Computed values

W3GeO8 (Immm, no. 71) | PET-OMAD-S (machine-learned potential) (remark: doubtful: the cell and its end members may not have kept one structure) | alloy formation enthalpy from the P42/mnm parent compounds GeO2 and WO2: 86.64 meV per atom